Simulation summary

1. RhNi₃Pd₂ (P4/mmm), keeping the RhPt₃Pd₂ lattice: DFT (r2SCAN) net magnetic moment μ 0.77 Bohr magnetons per atom
2. CdMnTe₂ (Cm), +2% biaxial strain parallel to (001): mBJ net magnetic moment μ 0.00 Bohr magnetons per atom
3. Ba2LaRuO6 (R-3): WC net magnetic moment μ 0.30 Bohr magnetons per atom
4. Sr₂MnF₆ (Cmce): DFT-PBEsol net magnetic moment μ 0.56 Bohr magnetons per atom
5. CrTa₄NbSi₆ (P2/m): MS1 net magnetic moment μ 0.22 Bohr magnetons per atom
6. ScTi₄In₅ (P4/mmm): DFT-PBEsol net magnetic moment μ 0.05 Bohr magnetons per atom
7. Fe₃Mn₂Pt₄Ni₃ (P2/m): EV93 (remark: not the ground state) net magnetic moment μ 1.58 Bohr magnetons per atom
8. Ca₃Fe₂O₅Br₂ (I4/mmm), -3% biaxial strain parallel to (001): rev-vdW-DF2 net magnetic moment μ 0.55 Bohr magnetons per atom
9. Ba₃SrFe₂Se₉ (P3m1): TM (remark: not the ground state) net magnetic moment μ 0.00 Bohr magnetons per atom
10. Ni₂MnGa (Fm-3m): DFT-PBEsol net magnetic moment μ 1.00 Bohr magnetons per atom; vs experimental value: saturation moment per atom 1.05 μB
11. ZrNi₈ (I4/mmm): DFT (r2SCAN) net magnetic moment μ 0.36 Bohr magnetons per atom
12. BaCrS2O8 (R-3): WC net magnetic moment μ 0.33 Bohr magnetons per atom